1. a free-standing (011) film of 8 cation layers cut from non-polar orthorhombic (Pbcn) Hf0.5Zr0.5O2, indexed on a 4.9 × 5.7 × 5.2 Å cell, Hf and Zr in alternate planes, with 3 H2O taken up on each face per 38 Å² cell: r2SCAN+rVV10 (remark: not checked against measurements; sensitive to the arrangement of H) effective coordination number in cation layer 7 (counted from the face with the higher vacuum level) 5.7, effective coordination number in cation layer 8 (counted from the face with the higher vacuum level) 5.6